First-principles data

Q: What does r2SCAN meta-GGA give for selenium-site sulfur (next to 1 Ga and 3 Zn) in AgZn2GaSe4 (Pm, No. 6) (1 out of 16)?
A: The computed E_LUMO − E_HOMO is 0.000 eV.

Task: estimate the r2SCAN meta-GGA result for selenium-site antimony in KBiSeTe (R3m, No. 160) (1 out of 7).
Answer: total spin moment per cell 0.999 Bohr magnetons and maximum local spin moment 0.308 Bohr magnetons

Task: estimate the rSCAN result for a neutral missing hafnium atom in HfTaC2 (R-3m, No. 166) (28-atom supercell, elemental reference states) (remark: doubtful: it includes the strain energy of another functional's geometry).
Answer: defect formation energy 6.28 eV

Q: What does r2SCAN meta-GGA give for a (11-20) slab of Ir2Cu3Al3 (P3m1, No. 156) (4.2 Å thick film)?
A: The work function Φ is 4.57 eV.

Task: estimate the HSE06 hybrid DFT result for a (0 1 0) slab of Sr2Ag2In (C2/c, No. 15) (12.2 Å thick film).
Answer: work function Φ 2.90 eV

Q: What does HSE06 hybrid DFT give for Sr5CaO6 (C2/m, No. 12)?
A: The computed energy gap is 4.83 eV.

Q: What does r2SCAN+SOC give for phosphorus-site bromine in TaP (I41md, No. 109) (1 out of 18) (remark: doubtful: it includes the strain energy of another functional's geometry)?
A: The ΔE_sub is 3.14 eV.

Q: What does MACE-MPA-0 (machine-learned potential) give for cadmium-site mercury (site 7 of 7) in Cd7Se5Te2 (R3m, No. 160) (1 out of 21)?
A: The ΔE_sub is 0.78 eV.

Task: estimate the BLYP result for a (0 0 1) slab of Ba2Cu4Zn5 (C2/m, No. 12) (6.2 Å thick film).
Answer: work function Φ 1.87 eV

Task: estimate the r2SCAN+D4 result for a neutral missing zinc atom in MgZn2S3 (Cmc21, No. 36) (48-atom supercell, elemental reference states).
Answer: defect formation energy 5.01 eV

Task: estimate the HISS result for Zr2PS2 (R-3m, No. 166).
Answer: density of electronic states g(E) within roughly 0.4 eV on either side of the Fermi level 0.280 states/eV per atom

Task: estimate the r2SCAN meta-GGA result for FeCoNi3Pt3 (C2/m, No. 12).
Answer: theoretical density 14.13 g/cm3, avg. NN distance rNN 2.605 Å, a-axis length 7.169 Å, lattice constant b 7.573 Å, unit-cell parameter c 5.210 Å and interaxial angle β in the conventional cell 133.3 deg

Q: What does r2SCAN meta-GGA give for the (11-20) surface of W3MoC4 (P-6m2) (5.8 Å film)?
A: The avg. NN distance rNN is 2.089 Å, the distance between the top and bottom atomic planes of the slab is 4.154 Å and the minimum interatomic distance is 2.026 Å.

Q: What does HSE06 hybrid DFT give for MgAg3Zn3 (P63/m, No. 176)?
A: The computed energy gap is 0.00 eV.

Q: What does HISS give for phosphorus-site antimony (next to 2 Hf and 4 Zr) in HfZr3P4 (Pm-3m, No. 221) (1 out of 16)?
A: The density of electronic states g(E) within roughly 0.4 eV on either side of the Fermi level is 0.349 states/eV per atom.

Q: What does mBJ give for rhodium-site ruthenium in RhBO3 (R-3c, No. 167) (1 out of 8)?
A: The computed widest gap in the density of states around EF is 1.807 eV and the computed E_LUMO − E_HOMO is 1.807 eV.

Task: estimate the SG4 result for Pd2AuSn4 (C2/m, No. 12) (remark: doubtful: it includes the strain energy of another functional's geometry).
Answer: formation enthalpy -0.39 eV per atom

Q: What does DFT (PBEsol) give for Mn2FeGa (F-43m) (remark: doubtful)?
A: The density of electronic states g(E) within roughly 0.2 eV on either side of the Fermi level is 0.971 states/eV per atom, the average electron speed at the Fermi level is 1.345 10⁵ m/s, the spin polarisation of the electronic states near the Fermi level is 88.63 %, the isotropic shear modulus μ (Hill approximation) is 72.88 GPa, the VRH Young's modulus is 193.4 GPa and the elastic modulus C11 is 224.4 GPa.

Task: estimate the DFT (PBEsol) result for bismuth-site silicon in Mg2InBi (P4/mmm, No. 123) (1 out of 8).
Answer: density of electronic states g(E) within roughly 0.4 eV on either side of the Fermi level 0.384 states/eV per atom

Q: What does r2SCAN meta-GGA give for Sr5AgO6 (C2/m, No. 12)?
A: The a-axis length is 6.349 Å, the lattice constant b is 10.63 Å and the unit-cell parameter c is 6.345 Å.

Q: What does PET-OMAD-S (machine-learned potential) give for RhAuCuZn (F-43m, No. 216)?
A: The formation enthalpy is -0.19 eV per atom.

Q: What does rMS-RPBEl give for a (0 1 0) slab of Hg3S2Se (Cc, No. 9) (6.3 Å thick film)?
A: The electron affinity χ is 4.36 eV.

Task: estimate the DFT (PBEsol) result for a neutral missing zinc atom (site 8 of 8) in Zn8SSe7 (R3m, No. 160) (simulation box of 48 atoms) (remark: doubtful: the moment doesn't fit the electron count, so bands are partly filled on this k-mesh).
Answer: total spin moment per cell 0.860 Bohr magnetons and maximum local spin moment 0.108 Bohr magnetons

Task: estimate the r2SCAN meta-GGA result for a neutral zirconium-on-copper antisite in Sc2ZrNiCu2Al3 (Amm2, No. 38) (36-atom supercell, elemental reference states).
Answer: defect formation energy 2.77 eV

Task: estimate the DFT (PBEsol) result for Pb2CdS3 (Cmcm).
Answer: lowest zone-center optical phonon frequency (negative if imaginary) -56.95 cm^-1

Q: What does r2SCAN+rVV10 give for selenium-site phosphorus (5-fold site) in CaY2Se4 (P2/m, No. 10) (1 out of 16)?
A: The total spin moment per cell is 1 Bohr magnetons and the maximum local spin moment is 0.441 Bohr magnetons.

Task: estimate the GAM result for Au8Cu7Mo (Fmmm, No. 69) (small pair separation).
Answer: density of electronic states g(E) within roughly 0.4 eV on either side of the Fermi level 0.380 states/eV per atom

Q: What does r2SCAN meta-GGA give for the (010) surface of CaYCu2Ga4 (Amm2) (10.6 Å film)?
A: The surface energy σ is 1.28 J/m^2.

Task: estimate the SOGGA result for LaY4LuO9 (Cm, No. 8).
Answer: computed widest gap in the density of states around EF 3.705 eV and computed E_LUMO − E_HOMO 3.705 eV

Q: What does OFR2 give for a neutral silver-on-magnesium antisite (next to 4 Ag, 3 Ga and 7 Mg) in Mg6Ag2Ga (P-3m1, No. 164) (simulation box of 36 atoms)?
A: The density of electronic states g(E) within roughly 0.4 eV on either side of the Fermi level is 0.296 states/eV per atom.

Q: What does LAK give for a neutral missing tantalum atom (next to 1 Au, 3 Ta and 12 V) in Ta3V8Au (P3m1, No. 156) (36-atom supercell, elemental reference states) (remark: doubtful: it includes the strain energy of another functional's geometry)?
A: The defect formation energy is 5.39 eV.

Q: What does DD-r2SCANH give for cadmium-site magnesium in chalcopyrite CdSnP2 (1 out of 8)?
A: The computed widest gap in the density of states around EF is 1.361 eV and the computed E_LUMO − E_HOMO is 1.361 eV.
Measurements on undoped CdSnP2 (chalcopyrite, I-42d) find a band gap of 1.17 eV (298 K, direct).